Calculated properties

HfTi4Se5Te5 (P3m1) / vdW-DF-cx / electronic density of states near the Fermi level (within about 0.4 eV) 0.484 states/eV per atom
CrZnO2 (R-3m) / DFT (LDA) / electronic density of states near the Fermi level (within about 0.2 eV) 0.334 states/eV per atom / avg. Fermi velocity vF 3.773 10⁵ m/s / spin polarisation in the vicinity of the Fermi level 47.94 % / maximum local spin moment 2.603 μ_B
KLiZnS2 (I-4m2) / DFT (PBEsol) / D_calc 2.919 g/cm³ / mean NN distance 2.573 angstrom / unit cell dimension a 3.908 angstrom / lattice parameter c 13.08 angstrom / average distance from the K site to its 20 nearest neighbors 3.651 angstrom
blue gold (AuIn2), +3.6% shear deformation between [001] and [110] / hybrid DFT (HSE06) / shear stress σs 0.483 GPa
Mg3GaN3 (P63/mmc) / PET-OMat-S (machine-learned potential) (remark: without LO-TO splitting) / maximum zone-center phonon frequency (no LO-TO splitting) 836 1/cm
TiNbSb (P4/nmm) / vdW-DF3-opt1 (remark: doubtful: it includes the strain energy of another functional's geometry) / total energy with respect to the I4mm structure 13.23 meV atom⁻¹
Sn2Pb2GeSTe4 (Imm2), +0.5% biaxial strain in the (001) plane / DFT (r2SCAN) / volume per atom 32 Å³ per atom
NpNi2Si2 (I4/mmm) / DFT (r2SCAN) / magnetic moment per atom 0.0 μB/atom